Computed values

| compound | symmetry | functional | result |
|---|---|---|---|
| ZrScMg | I4mm | MS2 | E_form 0.0 eV atom⁻¹ |
| SnSi8C | R3m | MACE-MPA-0 (machine-learned potential) | softest optical mode frequency at q = 0 (negative if unstable) 45.47 1/cm |